First-principles data

formula	case	theory	remark	peak total electron-impact ionization cross section [Å²]
gaseous SbH3	name: antimony trihydride	binary-encounter-Bethe (BEB) theory on G0W0 levels//ωB97X-D3(BJ)	this method missed its lab check	6.34
gaseous SiCl2(OSiMe3)	name: dichloro(trimethylsiloxo)silicon	binary-encounter-Bethe (BEB) theory on Hartree-Fock orbitals with an ωB97M-V threshold	this method missed its lab check	21.1